- magnesium cadmium zinc oxide (MgCd3Zn2O6) [No. 8]: PBEsol energy of mixing ΔE_mix (reference states: Mg2ZnO3 and Cd2ZnO3, both in space group C2/m) 36.80 meV atom⁻¹